the reaction Ti(HI)NI2* → TiNI2* + HI* on N/Ti-terminated TiN(100)
functional: rev-vdW-DF2
remark: this method missed its lab check; a bond is so stretched that an adsorbate may be little more than its pieces
Ea from the adsorbed reactant: 0.22 eV